Computed values

SrCaPd<sub>2</sub>Ga<sub>4</sub>Si<sub>2</sub> (C2) by r2SCAN-L (remark: doubtful: it includes the strain energy of another functional's geometry) -> heat of formation -0.55 eV/atom
gamma-titanium aluminide (P4/mmm), ε_[110] = +2.25%, uniaxial by DFT (r2SCAN) -> cell length a 2.837 Å, lattice parameter c 4.027 Å, mass density 3.836 g/cm3, average nearest-neighbor distance 2.822 Å, distance from titanium to the closest atom in its first coordination shell 2.822 Å, longest Ti bond length in the first coordination shell 2.863 Å [experiment: TiAl (tetragonal P4/mmm): a = 2.831, c = 4.067 Å (phase in multiphase Ta-doped Ti-Al alloy, XRD Rietveld refinement); unstrained TiAl (γ, tetragonal, P4/mmm): density 3.84 g/cm³]
NbPtPb (P-62m) by DFT (r2SCAN) -> mean density of states in a window of roughly ±0.2 eV centred on E<sub>F</sub> 0.999 states/eV per atom
C<sub>42</sub>F<sub>28</sub> (P-1) by rVV10 -> heat of formation -0.71 eV/atom
Zr<sub>2</sub>AuGa<sub>3</sub> (R-3m) by MN12-SX -> calculated band-gap energy 0.00 eV
high-temperature La<sub>2</sub>WO<sub>6</sub> by HISS -> calculated band-gap energy 5.09 eV
MgTlO<sub>6</sub>Br (P312) by SevenNet-0 (machine-learned potential) -> C44 17.73 GPa, Poisson's ratio (Hill) 0.372, polycrystalline P-wave velocity 4.936 km s⁻¹, S-wave velocity of the polycrystalline material 2.226 km s⁻¹, θ<sub>D</sub> from the mean sound velocity 322.9 K
TiFe<sub>2</sub>CoNi (P4mm), constrained to the MnFe<sub>2</sub>CoNi lattice by hybrid DFT (HSE06) -> mean density of states in a window of roughly ±0.2 eV centred on E<sub>F</sub> 0.386 states/eV per atom, spin polarisation of the electronic states near the Fermi level -25.76 %, max. atomic spin moment m<sub>s</sub> 3.097 μB
V<sub>2</sub>Se<sub>3</sub> (P-31c), constrained to the Cr<sub>2</sub>Se<sub>3</sub> lattice by DFT (r2SCAN) -> average nearest-neighbor distance 2.508 Å, V-site bond length averaged over the 6 nearest neighbours 2.563 Å
In<sub>2</sub>Tl<sub>2</sub>Al<sub>3</sub>As<sub>7</sub> (R3m), constrained to the In<sub>2</sub>Tl<sub>2</sub>Al<sub>3</sub>Sb<sub>7</sub> lattice by hybrid DFT (HSE06) -> calculated band-gap energy 0.00 eV
L12 TiPt<sub>3</sub>, ε_[001] = +1%, uniaxial by rMS-RPBEl -> calculated band-gap energy 0.00 eV
niobium gallium carbide MAX phase (P6<sub>3</sub>/mmc), ε_[0001] = +1%, uniaxial by DFT (r2SCAN) -> cell volume per atom 14.5 Å³ per atom
GeMg<sub>3</sub>O<sub>4</sub> (R-3m) by mBJ -> conduction-band effective mass 1.10 m0
Ti2InAl (P4/mmm), -1.6% biaxial strain in the (100) plane by DFT (r2SCAN) -> lattice parameter c 8.210 Å, mass density 5.767 g/cm3, average nearest-neighbor distance 2.798 Å, distance from indium to the closest atom in its first coordination shell 2.849 Å, longest In bond length in the first coordination shell 3.013 Å, lattice strain perpendicular to the (100) planes 0.984 %
Zr3S2Te2Se2 (P1), P1 order with 53% unlike pairs by DFT (LDA) (remark: doubtful: it includes the strain energy of another functional's geometry) -> E − E(P1 order, 67% unlike pairs) 0.458 meV per atom
Sn<sub>3</sub>Br<sub>4</sub>I<sub>2</sub> (P-3m1), (0001) biaxial strain, ε<sub>∥</sub> = +2%, ε<sub>⊥</sub> = 0 by hybrid DFT (HSE06) -> calculated band-gap energy 2.66 eV